Calculated properties

RPBE on rescaled PBEsol geometries gives the solute Cd on the (111) surface of Ni (Fm-3m) (unreconstructed, with the A step (close-packed, with a square microfacet), on the vicinal (557) surface with terraces 12.0 Å wide, one Cd per 7.3 Å of step, with Cd in place of a top-layer Ni atom at the step's foot) an atomic magnetic moment of cadmium of 0.0 μ_B.